CrMnAs2 (Pmn21), +1% biaxial strain in the (100) plane, other dimensions held by HSEsol (remark: doubtful: it relaxed to a cell whose proportions differ from the given one's by over 8%) -> density of electronic states g(E) within roughly 0.2 eV on either side of the Fermi level 0.243 states/eV per atom, near-E$_{F}$ spin polarization 83.17 %, largest atomic spin magnetic moment 4.113 Bohr magnetons, strain energy 2.259 meV per atom, average in-plane stress (tensile positive) 2.058 GPa
Ge$_{3}$Si$_{4}$C$_{3}$ (R3m) by r2SCAN -> V/N 15 Å³ per atom
Mn$_{3}$Bi (Cmcm) by MS-PBEl (remark: doubtful: it includes the strain energy of another functional's geometry) -> E$_{f}$ 0.2 eV/atom
Pb$_{3}$Sn$_{3}$S$_{4}$Se$_{2}$ (P3m1), -1% strain applied along the [11$\bar{2}$0] axis by r2SCAN (remark: doubtful: the cells may differ in a second way, such as a distortion that only some of them made, so their differences needn't come from the stated change) -> V/N 27 Å³ per atom
NiPd$_{2}$CuSn$_{4}$ (C2/m), +1.2% strain applied along the [001] axis by PBEsol -> density of electronic states g(E) within roughly 0.2 eV on either side of the Fermi level 0.465 states/eV per atom, strain energy 0.534 meV per atom, stress along the uniaxial loading direction (positive for tension) 0.771 GPa
Ag$_{3}$Al$_{5}$ (Cm), under biaxial strain of +2% in the (001) plane by PET-MAD-S 1.6 (machine-learned potential) -> V/N 17 Å³ per atom
CoRu (P$\bar{3}$m1) by HSE06 -> density of electronic states g(E) within roughly 0.4 eV on either side of the Fermi level 0.443 states/eV per atom, near-E$_{F}$ spin polarization -37.34 %, largest atomic spin magnetic moment 2.308 Bohr magnetons
Y2ScInN4 (Pmmm), on the lattice of Y2ScGaN4 by LDA -> calculated energy band gap 0.6 eV
MnFe$_{3}$Te$_{4}$ (P$\bar{4}$2m) by PBEsol -> E$_{f}$ 0.1 eV/atom
Sc$_{6}$TeO$_{12}$ (R$\bar{3}$) by r2SCAN -> V/N 11 Å³ per atom
HfTiSnS6 (R-3), +0.75% uniaxial strain along [11-20] by HSE06+D3 -> V/N 22 Å³ per atom
SnPb$_{4}$Se$_{5}$ (R$\bar{3}$m), +1.2% strain applied along the [1$\bar{1}$00] axis by PET-MAD-S 1.6 (machine-learned potential) -> V/N 29 Å³ per atom